Simulation summary

We ran HSE06 on substitutional C on the N site next to substitutional Mg on the B site in c-boron nitride (charge -1, spin 1/2, about C3v symmetry, nucleus: B with 1 C at 1.54 Å and 3 N at 1.57 to 1.58 Å, 1.54 Å from the atom with the most spin, mean of 3 alike) and found that its e²qQ/h for ¹¹B is -1.42 MHz, its asymmetry parameter η is 0.02, its Voronoi spin population of the atom is 0.002 electrons, its s-projected spin magnetization within the atom's PAW sphere is -0.005 electrons and its site-projected net spin of p character (PAW sphere) is -0.013 electrons.